First-principles data

Compound & Symmetry & Functional & Largest site-resolved magnetic moment [Bohr magnetons] & Magnetization [T] & Energy of the lowest non-ferromagnetic order relative to the ferromagnetic state [meV per magnetic atom] \\
\hline
beta-iron(II) molybdate & C2/m & r2SCAN+U & 3.46 & 0.00 & -1 \\